DFT results

CH₃CCC(CH₃)O* → CH₃CCCCH₃* + O* on Co/Si-terminated CoSi₂(110)
functional: rev-vdW-DF2
remark: the saddle has no imaginary mode on a rigid slab
breaking C-O bond distance at the TS: 1.54 Å
q_Bader(ads) at the TS: -2.44 e
zero-point energy contribution to the forward activation barrier: -0.08 eV

the reaction CH2OH* → CH2* + OH* on Al/Ru-terminated RuAl(110)
functional: rev-vdW-DF2
breaking C-O bond distance at the TS: 1.87 Å
magnitude of the imaginary vibrational wavenumber at the saddle point, slab kept rigid: 352 1/cm
q_Bader(ads) at the TS: -0.82 e
zero-point energy contribution to the forward activation barrier: -0.08 eV

HCHO(ads) → CH₂(ads) + O(ads) on Ir(111) at a CO precoverage of 7.8 nm⁻², simulation cell of 1.03 nm² in the surface plane
functional: rev-vdW-DF2
remark: the layer rearranges into a higher form than its reference, and a lower one may exist
breaking C-O bond distance at the TS: 2.15 Å
magnitude of the imaginary vibrational wavenumber at the saddle point, slab kept rigid: 359 1/cm
q_Bader(ads) at the TS: -0.68 e
zero-point energy contribution to the forward activation barrier: -0.06 eV